Computed values

A 2D slab of CdGeI$_{6}$ (+1.6% biaxial strain in its plane) was studied in PBE+rVV10L, where its EA equals 5.6 eV.